Calculated properties

Within LAK on r²SCAN+rVV10 geometries, 2H-stacked MoS2 (P63/mmc) in which tantalum substitutes for 3.12% of the molybdenum atoms (impurity density 5.8×10²⁰ cm⁻³) (layered crystal in bulk form, neutral dopant superlattice, r2SCAN+rVV10 cell parameters of the undoped host, SOC excluded) (remark: not checked against measurements) is found to have a hole–dopant scattering potential (rms matrix element × cell volume) for states 0.57 Å⁻¹ apart and 0.48 eV from the band edge of 90 eV Å³.
yttrium-doped wurtzite AlN (8.33% of cation sites) ((0001) film, equibiaxial strain -2%, one SQS realization (Al44Y4N48), lowest unconstrained path found for polarization switching in 48 f.u.) was studied in DFT (r2SCAN) (remark: not checked against measurements), where its barrier height for polarization switching equals 68.6 meV per formula unit.
Zn on Hf's site near the interface of amorphous HfO2 on amorphous InGa3Zn2O8 (0.1 Å into the amorphous InGa3Zn2O8 from interface 1, at a site bonded to 6 O) was studied in hybrid DFT (HSE06) (remark: one site in one model; shallow levels aren't counted; includes a wider rearrangement of the stack; its depth differs with its charge), where its q(E_F = E_VBM), a-InGa3Zn2O8 equals 2 e and its thermodynamically stable charge state for E_F at the a-InGa3Zn2O8 CBM equals -2 e.
The F–Ga complex (F_{i}–Ga_{In}) in bixbyite In2O3 (charge 0, spin 1/2, on the In site with 6 O at a mean 2.18 Å, about C1 symmetry, nucleus: Ga with 6 O at 1.93 to 2.12 Å, part of the defect, 1.95 Å from the atom with the most spin) was studied in hybrid DFT (HSE06) (remark: the isotropic part lacks core polarization), where its principal value of A(⁶⁹Ga) closest to zero equals -88.5 MHz, its middle principal value of A(⁶⁹Ga) by magnitude equals -89.5 MHz and its largest-magnitude principal value of the ⁶⁹Ga hyperfine tensor equals -92.2 MHz.
a regular Si-N bond near the interface of nitrided SiO2 on the polar faces of 4H-SiC (0.3 Å into the amorphous SiO2 from interface 1, the Si face, (0001), of 4H-SiC against nitrided SiO2, total charge 0, reaction: among the atoms of Si-N + HCl, a step that breaks Si-C and Cl-H and forms Si-Cl, Si-C and N-H) was studied in r²SCAN+rVV10 + transition-state theory with a kT/h prefactor (remark: one path at one site in one model; a more direct path may be much lower; more than one step, with one saddle converged; the reactants have a lower arrangement; not checked against measurements), where its order of magnitude, log10(k/s⁻¹), of the forward rate with zero-point vibrational energy correction at 125 °C equals 9.2 and its order of magnitude, log10(k/s⁻¹), of the forward rate with zero-point vibrational energy correction at 400 °C equals 11.0.
the reaction HfHCp(NH)Cl* → HfH(NH)Cl* + (Cp)* on Hf/N-terminated HfN(100) was studied in r²SCAN+rVV10//rev-vdW-DF2 (remark: this method puts whole depositions too far uphill), where its ΔE_r (each adsorbed species calculated separately) equals 0.42 eV.
cyclo[CH2CH2CH2CH2CH2] adsorbed on Si-terminated HfSi(210) (axes b < c < a) was studied in detailed balance with unit sticking on rev-vdW-DF2 (remark: this method missed its lab check on binding energies), where its base-10 logarithm of the desorption rate constant in s⁻¹ at 200 °C equals 10.7, its base-10 logarithm of the desorption rate constant in s⁻¹ at 300 °C equals 11.6 and its base-10 logarithm of the desorption rate constant in s⁻¹ at 400 °C equals 12.2.
Within optB88-vdW//rev-vdW-DF2, SiHOC(CF3)(CHC(CF3)(O))* → hfac* + SiH* on Ir(100) (hfac: hexafluoroacetylacetonate) (remark: not checked against measurements) is found to have a ΔE_r (each adsorbed species calculated separately) of -0.57 eV.
an Al atom replacing Mo at the coincident-lattice interface between tetragonal MoSi2(110) and the (0001) face of Ti (one solute per 0.71 nm² of interface, lattice-matched at 4:9 surface cells with a 0.1° twist, mismatch strain of 2.8% and 2.5% taken up by Ti) was studied in DFT (PBEsol) (remark: the same calculation in r2SCAN missed its lab check; an idealized interface, with no sites tried inside the Ti; the conductor would break within itself first), where its ΔW_sep per solute atom (Rice-Wang), solute on the MoSi2 fracture surface, negative for embrittlement equals -0.69 eV.
Within harmonic transition-state theory on rev-vdW-DF2, the reaction Co(iPr-dad)2* → Co(CH3CH(CH3)NCHCNCH(CH3)CH3)(iPr-dad)* + H* on Co/Si-terminated CoSi(100) precovered with 20.5 Co per nm² (1.56 nm² cell, iPr-dad: 1,4-diisopropyl-1,4-diazabutadiene) (remark: this method missed its lab check on clean surfaces' barriers; the surface itself rearranges; DFT didn't follow the whole path; may be too fast, as any rise to the separated fragments isn't counted) is found to have a log10 of the forward rate constant in s⁻¹ at 200 °C of 7.0, a log10 of the forward rate constant in s⁻¹ at 300 °C of 8.0 and a log10 of the forward rate constant in s⁻¹ at 400 °C of 8.7.
An O atom (bonded to 3 In and 1 Zn; to 2 In and 2 Zn without the defect; 3.05 Å from the defect) at an O vacancy holding one H (charge -1; as H on metal; the missing O was bonded to 4 Zn; nearest metals Zn at 1.6 Å, Zn at 1.6 Å, Zn at 1.8 Å, Zn at 2.1 Å and Zn at 3.3 Å) in amorphous InZnO_x (In/Zn = 1/2) was studied in LAK on r²SCAN geometries (remark: such values missed their lab check; a learned potential made the glass; it may ionize in a larger cell; metals trap two of the electrons, and in HSE06 such forms are almost never as stable as charge +1; the sign means little, as η is near 1), where its ¹⁷O quadrupolar coupling constant C_Q equals -1.05 MHz.
Sr/Mo co-substituted Pca2₁ ZrO2 (Sr on 3.12% of cation sites, Mo on 3.12% of cation sites) (zero external stress, one special quasi-random Zr30SrMoO64 cell, domain-wall-free switching with interchange of the spacer and polar layers) was studied in DFT (r2SCAN) (remark: not checked against measurements), where its barrier height for polarization switching equals 23.5 meV per formula unit, its total energy change on polarization reversal with the dopant configuration frozen equals 0.1 meV per formula unit and its ferroelectric polarization P_s along c, half of the total reversal 2P_s equals 47.0 μC/cm2.
Within HSE06 on r²SCAN geometries, a Ga atom (with a share of the trapped electrons; neighbours O at 1.85, 1.91 and 1.98 Å; nearest metal Ga at 2.44 Å; 4.99 Å from the defect) at interstitial H (charge -1; as a hydroxyl; nearest metals Ga at 2.6 Å, Ga at 2.6 Å, Ga at 2.7 Å, Ga at 2.8 Å and Ga at 3.0 Å) in amorphous InGaO_x (In/Ga = 1/5) (remark: such values missed their lab check; a learned potential made the glass; metals trap two of the electrons, and in HSE06 such forms are almost never as stable as charge +1; includes a lasting rearrangement of the glass) is found to have a nuclear quadrupole coupling constant C_Q of ⁷¹Ga of -31.8 MHz and an EFG asymmetry parameter η of 0.65.
A Zn atom (bonded to 4 O at 1.91 to 2.04 Å) (the lower in coupling of 2 such) in amorphous In-Zn oxide (In:Zn = 1:5) (defect-free, quenched sample 3) was studied in LAK on r²SCAN geometries (remark: such values missed their lab check; a learned potential made the glass), where its QCC C_Q for Zn-67 equals 21.9 MHz.
Within optB86b-vdW on r²SCAN geometries, W at an interstitial site (W_{i}) in MoC (P-6m2) (remark: not checked against measurements; it pushes an atom of Mo off its site) is found to have a heat of solution of W from bulk tungsten of 8.81 eV.
Within HSE06 ΔSCF on r²SCAN+rVV10 geometries, a C atom (bonded to 3 H and N; one of 8 alike) of intact adsorbed Hf(NMe2)4 on fluorinated monoclinic HfO2(001), with 7.6 bridging F per nm² (coverage 0.95 per nm²) (remark: its lab check passed, but had no case like this; one of several forms of this termination; the surface is metastable, as it has a lower form) is found to have a C 1s core ionization energy (relative to the vacuum level of the surface with no adsorbate, calibrated using one experimental peak) of 290.86 eV.